Simulation summary

Compound, Case, Theory, Hirshfeld charge on the Mo atom [e], Hirshfeld spin population on the Mo atom
gaseous Mo(CO)5(SMe2)⁻, "doublet, in loosely held pieces, anion of: pentacarbonyl(dimethyl sulfide)molybdenum", ωB97X-D3(BJ), 0.13, 0.31